First-principles data

With rev-vdW-DF2//r²SCAN+rVV10, we obtain for the etch step Cl2(g) → Cl (on a further Si and its neighbour Si) + Cl (on the site's own Si), with the surface's Si-Si parted (the first reaction of Cl2 near the Si-Si chain bond of (*Si)(*SiF)2SiF) on slab of Si(110) whose top-layer atoms are each capped with one F (1.25 nm² cell) (remark: not checked against measurements) an adsorption energy before reaction (negative if bound) of -0.23 eV and a reaction energy (from the separated reactants to the product) of -0.93 eV.
With RPBE//r²SCAN+rVV10, we obtain for the ligand transfer F* + TiCl4 → Cl* + TiFCl3, which hands Cl to a top Ca atom (originally bonded to 7 F) on CaF2(111) (1.52 nm² cell) (remark: not checked against measurements) an adsorption energy before reaction (negative if bound) of 0.15 eV, a reaction energy (from the separated reactants to the separated products) of -0.24 eV, a reaction energy (from the separated reactants to the adsorbed products, before desorption) of -0.06 eV and a desorption energy of the gaseous product of -0.18 eV.